Simulation summary

At the rev-vdW-DF2 level, Al/Ni-terminated NiAl(110) with one outermost Al atom replaced by Nb shows a perpendicular height of niobium measured from the outermost atoms of the clean surface of 0.08 Å, an off-site displacement of Nb of 0.08 Å, a nearest-neighbor Nb–Ni distance of 2.53 Å, a nearest-neighbor Nb–Al distance of 2.90 Å, a QTAIM charge of Nb of 0.89 e and a maximum host-atom displacement of 0.09 Å.
According to rev-vdW-DF2, Al/Ru-terminated RuAl(110) with one outermost Al atom replaced by Nb has a perpendicular height of niobium measured from the outermost atoms of the clean surface of 0.04 Å, an off-site displacement of Nb of 0.04 Å, a nearest-neighbor Nb–Ru distance of 2.60 Å, a nearest-neighbor Nb–Al distance of 3.02 Å, a QTAIM charge of Nb of 1.01 e and a maximum host-atom displacement of 0.08 Å.